* α-Al2O3 [R-3c], Hf–Hf complex (Hf_{Al}–Hf_{Al}), charge +1, spin 1/2, about D3 symmetry, nucleus: Al with 6 O at 1.83 to 2.00 Å, 3.51 Å from the atom with the most spin, mean of 6 alike: r2SCAN on HSE06 geometries (remark: the isotropic part lacks core polarization) a_iso(²⁷Al) 2.05 MHz, b(²⁷Al) = (A∥ − A_iso)/2 0.37 MHz
* wurtzite AlN, Si–Hf complex (Si_{Al}–Hf_{Al}), charge +1, spin 1/2, about C1 symmetry, nucleus: Al with 4 N at 1.86 to 1.89 Å, 3.18 Å from the atom with the most spin: DD-PBE0 on HSE06 geometries (remark: sensitive to the k-mesh; the isotropic part lacks core polarization) a_iso(²⁷Al) 33.0 MHz, b(²⁷Al) = (A∥ − A_iso)/2 2.22 MHz
* diamond (C), B–Al complex (B_{C}–Al_{C}), charge +1, spin 1/2, about Cs symmetry, nucleus: Al with 3 C at 1.80 to 1.84 Å and 1 B at 1.92 Å, part of the defect, 1.84 Å from the atom with the most spin: r2SCAN on HSE06 geometries (remark: probably depends on the cell's size; the isotropic part lacks core polarization) a_iso(²⁷Al) -30.2 MHz, b(²⁷Al) = (A∥ − A_iso)/2 13.6 MHz
* anatase TiO2 [I41/amd], Al on Ti's site next to F on O's site, charge +1, spin 1/2, about C1 symmetry, nucleus: Al with 5 O at 1.84 to 1.94 Å and 1 F at 1.90 Å, part of the defect, 1.94 Å from the atom with the most spin: r2SCAN on HSE06 geometries (remark: a lower, rearranged state exists; the isotropic part lacks core polarization) a_iso(²⁷Al) -16.9 MHz, b(²⁷Al) = (A∥ − A_iso)/2 0.96 MHz